Calculated properties

formula	symmetry	case	method	ionization energy [eV]
Ba7Sn(BO3)6	R-3	(10-11) surface, ending in BO over BaO2, from the bulk band edges	HSE06	6.60